Computed values

MnVCl6 [P1] was studied in HSE06 hybrid DFT, where its theoretical electronic band gap equals 1.5 eV.

Within r2SCAN meta-GGA, tetragonal Co2NiZnN [P4/mmm, #123] is found to have an unscreened plasma energy of the conduction electrons of 2.99 eV, a minimum Drude plasma frequency over polarization directions of 2.93 eV, a lowest bulk plasmon energy of 13.89 eV, a fraction of incident sunlight absorbed by an opaque specimen of 52 %, a luminous transmittance T_lum for a 10 nm thin film of 31 % and a hyperbolic bandwidth of 0.00 eV.

cubic CdSnBi2 [Fm-3m, #225] was studied in r²SCAN+rVV10, where its Im ε_inter at ħω = 3 eV equals 11 and its Im ε_inter at ħω = 5 eV equals 1.9.

Prussian blue analogue CdPd(CN)6 was studied in r2SCAN meta-GGA, where its magnitude of the N quadrupole coupling constant equals 3.05 MHz and its maximum nitrogen nuclear quadrupole resonance (NQR) frequency equals 2.29 MHz.